PET-MAD-S 1.6 (machine-learned potential) run on Ti6Ga2C [P4/mmm, No. 123] finished: K0 = 123 GPa